First-principles data

We ran r²SCAN+D4 on a (110) slab of La5As4S [I4/mmm, #139] (9.1 Å film) and found that its E_vac − EF is 3.0 eV.
When a (001) slab of CdTl2GeS4 [I-42m, #121] (16.2 Å film) is calculated with DFT (LDA), the calculated band gap Eg is 0.0 eV.
We ran DFT-PBEsol on Sn_Pb (6-fold site) in palladium lead selenide Pd3Pb2Se2 [R-3m, #166] (1 in 8) and found that its electronic DOS in a window of about ±0.4 eV centered on the Fermi energy is 0.399 states/eV per atom.
We ran DFT-r2SCAN on Nb_Ti in intermetallic SrTiSn3 [P6_3/mmc, #194] (1 in 6) and found that its energy of substitution is 0.3 eV.
When intermetallic Mg4FeRh5 [P4/mmm, #123] is calculated with DFT-HSE06, the electronic DOS in a window of about ±0.4 eV centered on the Fermi energy is 0.291 states/eV per atom, the spin polarisation near the Fermi level is 0.48 % and the largest single-site spin moment (m_max) is 3.705 μB.
When intermetallic Ta3WRu2 [Imma, #74] is calculated with DFT-PBEsol, the Debye characteristic temperature from elastic data is 341.3 K.
We ran DFT-PBEsol on Cd_In in intermetallic LaScIn [P4/nmm, #129] (1 in 8) and found that its energy of substitution is 0.6 eV.
We ran DFT-PBEsol on Si_P (site 4 of 8) in ordered In0.75Ga0.25P [R3m, #160] (1 in 24) and found that its energy of substitution is 1.7 eV.
When a (10-10) slab of intermetallic Ca3PdIn3Sn2 [P-62m, #189] (6.5 Å film) is calculated with DFT-PBEsol, the surface energy per unit area is 0.9 J m-2.
We ran DFT-HSE06 on a (110) slab of palladium aluminum antimonide Pd8Al2Sb [C2/m, #12] (11.6 Å film) and found that its E_vac − EF is 4.5 eV.
When a (111) slab of calcium magnesium oxide Ca6Mg2O [Fm-3m, #225] (5.8 Å film) is calculated with DFT-HSE06, the calculated band gap Eg is 0.0 eV.
We ran r²SCAN+D3(BJ)-ATM on neutral O_i in Sn3Si4C3 [P1, #1] (30-atom cell) and found that its electronic DOS in a window of about ±0.4 eV centered on the Fermi energy is 0.146 states/eV per atom.
We ran DFT-PBEsol on a (111) slab of intermetallic VRu3 [Pm-3m, #221] (6.5 Å film) and found that its surface energy per unit area is 2.7 J m-2.
When neutral V_Y (site 1 of 2) in lanthanum yttrium selenide LaY4Se5 [R-3m, #166] (30-atom cell, from the pure elements) is calculated with DFT (LDA) (remark: doubtful: it includes the strain energy of another functional's geometry), the defect formation energy is 1.3 eV.
We ran DFT-r2SCAN on the (100) surface of wurtzite-derived Mg2SbN3 [Cmc21] (10.3 Å film) and found that its calculated band gap Eg is 2.0 eV.
When neutral V_O (site 2 of 2) in tritin tetroxide [Pbam, #55] (42-atom cell, Sn-rich) is calculated with PET-OMAD-S (machine-learned potential) (remark: doubtful: it relaxed to a cell whose proportions differ from the given one's by over 8%), the defect formation energy is 1.4 eV.
When a (100) slab of intermetallic Y2Pt2Sn [P4/mbm, #127] (11.4 Å film) is calculated with N12 (remark: doubtful), the electronic DOS in a window of about ±0.2 eV centered on the Fermi energy is 0.486 states/eV per atom.
We ran DFT-PBEsol on Zn2Cd3MgTe2S4 [Cm, #8] and found that its enthalpy of formation is -0.7 eV atom⁻¹.
When the (110) surface of Mn2AlSi [P4/mmm] (8.1 Å film) is calculated with MS-PBEl, the total magnetic moment per atom is 1.2 μB per atom.
When neutral V_Sn (site 1 of 5) in Si7Ge2Sn5 [P1, #1] (42-atom cell, from the pure elements) is calculated with PET-OMat-S (machine-learned potential), the defect formation energy is 1.5 eV.
We ran DFT-r2SCAN on the silver tin selenide Ag5SnSe6 [C2/m, #12] and found that its V/N is 22 A^3/atom.
When hexagonal close-packed aluminum is calculated with LAK, the electronic DOS in a window of about ±0.4 eV centered on the Fermi energy is 0.380 states/eV per atom.
When neutral V_Au in intermetallic AuAg2In [I4/mmm, #139] (36-atom cell, from the pure elements) is calculated with DFT-r2SCAN, the defect formation energy is 0.8 eV.
When a (110) slab of intermetallic VPdAu [I4mm, #107] (7.8 Å film) is calculated with DFT-PBEsol, the electronic DOS in a window of about ±0.2 eV centered on the Fermi energy is 0.930 states/eV per atom, the spin polarisation near the Fermi level is 21.01 % and the largest single-site spin moment (m_max) is 1.750 μB.
When intermetallic LaMnAl3 [Pm-3m, #221] is calculated with DFT-r2SCAN, the V/N is 20 A^3/atom.
When a film with its surfaces parallel to the (010) planes of scandium aluminate (about 8 Å thick (on the ordered crystal's own axes), with In for the outermost Sc) is calculated with DFT-PBEsol, the mean nearest-neighbour distance is 1.828 Å, the thickness t measured between outermost atomic centres is 6.718 Å and the distance from a substituent to the closest unsubstituted atom of the slab is 2.062 Å.
When a nanosheet of SbTeCl [P3m1, #156] (3 layers) is calculated with PBEsol+D3(BJ) (remark: doubtful: so small a gap may close between the k-points), the calculated band gap Eg is 0.0 eV.
When a neutral Ge vacancy in GeSi5 [P2] (48-atom cell, Ge-rich) is calculated with WC (remark: doubtful: it includes the strain energy of another functional's geometry), the defect formation energy is 3.3 eV.
We ran DFT-PBEsol on Ti_La in lanthanum zirconate [Fd-3m, #227] (1 in 8) and found that its total spin magnetic moment of the cell is 1 μB and its largest single-site spin moment (m_max) is 0.534 μB.
We ran DFT-HSE06 on a (010) slab of Ga2Si2O7 [P2_1/c, #14] (14.1 Å film) and found that its E_vac − E_CBM is 4.3 eV.
When neutral Vac_O (site 3 of 4) in VMnMgP2O8F2 [P-1, #2] (30-atom cell, from the pure elements) is calculated with DFT-HSE06 (remark: doubtful: it includes the strain energy of another functional's geometry), the defect formation energy is 4.6 eV.
We ran PET-OMat-S (machine-learned potential) on ordered Hf0.5Zr0.5Ta0.25Nb0.75Sn [C2, #5] (remark: doubtful: the cell and its end members may not have kept one structure) and found that its formation energy referenced to the I4mm phases of HfZrNb2Sn2 and HfZrTa2Sn2 is -0.319 meV per atom.